Calculated properties

hybrid DFT (HSE06) predicts that PbSi3CGe3 (Pmm2) (remark: without LO-TO splitting) has a highest Γ-point phonon frequency of 762 1/cm.

HISS gives molybdenum diphosphide (C2/m) a cell volume per atom of 14 Å³/atom.